{"formula": "Ga5Al2As3Sb4", "sg": "Imm2", "case": "neutral As-on-Sb antisite (next to 1 Al and 3 Ga), 28-atom cell, from the pure elements", "xc": "SevenNet-l3i5 (machine-learned potential)", "defect formation energy [eV]": -0.4}